| Crystal | Symmetry | Method | Imaginary part of the interband dielectric function at 3 eV | Imaginary part of the interband dielectric function at 5 eV |
|---|---|---|---|---|
| CaCu9Sn2 intermetallic | P4/mbm | r2SCAN | 11 | 6.0 |